Computed values

Within DFT (r2SCAN), the 121Sb Mössbauer spectrum of Pt3NbMg2Sb3 (space group Cc) is found to have an average isomer shift relative to InSb of 1.90 mm/s.
Within DFT (r2SCAN), the 121Sb Mössbauer spectrum of NaCs2SbF6 (space group R-3m) is found to have an average isomer shift relative to InSb of -12.40 mm/s.